Crystal, System, Theory, Remark, Result
bare (0001)-oriented ruthenium surface, "ordered monolayer of the thiol C12H23F3S (R-SH → RS* + ½ H2, R = 12,12,12-trifluorododecyl)", optB88-vdW on rev-vdW-DF2 geometries, "not checked against measurements; a small difference, which magnifies errors", differential reaction energy per molecule from 3.17 to 3.97 molecules/nm² (negative = favorable) -3.2 eV; differential reaction energy per molecule from 3.97 to 4.54 molecules/nm² (negative = favorable) -3.7 eV
clean W(110) compared with amorphous SiO₂ with an OH density of 4.1 nm⁻², "initial uptake of HfI4 after the inhibitor acetic acid (100 Pa; a layer with a one-molecule gap in each cell wherever it stays), under 10 Pa of precursor", transition-state theory on r2SCAN+rVV10 (no better than guessing on published processes), "this method missed its lab check on sticking probabilities; first steps on ideal surfaces, not a film's selectivity; one patch of a glass that a learned potential made; the limits are for a further step that takes 1 s or no time; the reference surface relaxed to a lower form; the slab has a lower form; this approach missed its lab check on selectivity; uptake on SiO2 may be too high; uptake on W(110) is rough", "lower bound on the orders of magnitude by which uptake is faster on W(110) than on SiO₂ at 150 °C -29.7; lower bound on the orders of magnitude by which uptake is faster on W(110) than on SiO₂ at 250 °C -27.5; upper bound on log10 of the uptake-rate ratio, W(110) to SiO₂, at 150 °C -18.4; upper bound on log10 of the uptake-rate ratio, W(110) to SiO₂, at 250 °C -16.0"